gas-phase reaction VOCl3 + (CH3)2NNH2 → VO(CH3N(CH3)NH)Cl2 + HCl / ωB97X-D3(BJ) / reacting V-Cl bond length in reactant 1: 2.12 Å / Mayer's bond order for the reacting vanadium-chlorine bond in the first-listed reactant: 1.12 / V partial charge in the first reactant (Hirshfeld scheme): 0.45 e / second reactant's reacting H–N bond length: 1.01 Å / Mayer bond index for the H-N bond that reacts in the second reactant: 0.99